DFT results

compound; space group; system; functional; remark; result
WN; Pm-3m; interstitial Pd; RPBE on r2SCAN geometries; "not checked against measurements; it pushes an atom of W off its site"; solution energy (against bulk Pd) 3.85 eV
additional ruthenium atom in the amorphous Y2O3 matrix; -; charge state -1, EF at midgap, averaged over the lowest-energy site of each cell; r2SCAN+rVV10 on r2SCAN geometries; "not checked against measurements; a learned potential made the glass; charge or spin leaves the guest in some cells; the glass settled further in some cells"; "solution energy (against bulk Ru) 4.62 eV; solution energy (against a free Ru atom) -2.05 eV"